GdScO2 (R-3m)
functional: optB86b-vdW+U
atomic volume: 17.4 A^3/atom

In2Ga2P3As (R3m)
functional: DFT-LDA
atomic volume: 22.8 A^3/atom

thallium bismuth sulfide (R3m)
functional: AFQMC
crystal binding energy relative to isolated atoms: 3.221 eV/atom

ZnIn2SnN4 (I-4)
functional: DFT (PBEsol)
remark: without LO-TO splitting
highest optical phonon frequency at Γ: 608 cm-1